NbCoMo4 (Cmm2) by DFT-PBEsol -> lowest ω_opt(Γ) (< 0 if imaginary) -53.85 cm-1
L12 Pt3In (Pm-3m), +2.4% uniaxial strain along [001] by PET-OMat-S (machine-learned potential) -> lowest ω_opt(Γ) (< 0 if imaginary) 88.73 cm-1
Fe2Sr2OS2H2 (I4/mmm, no. 139) by DFT (r2SCAN) -> formation energy per atom -1.20 eV atom⁻¹
MoPt2-type Ni2Cr by r2SCAN-L -> formation energy per atom 0.03 eV atom⁻¹